DFT results

Crystal & Symmetry & Method & Average of the 12 shortest interatomic distances from the Mo site [Å] \\
\hline
NiMo & #10 & GGA-PBE & 2.670 \\